{"compound": "ZnMg3O4", "space_group": "P4/mmm", "method": "PET-MAD-S 1.6 (machine-learned potential)", "atomic volume [Å³ per atom]": 9.4}